DFT results

When AgF₆Nb (C2/m) is calculated with DFT (r2SCAN), the shortest Nb–F distance is 1.91 Å and the shortest Ag–F distance is 2.42 Å.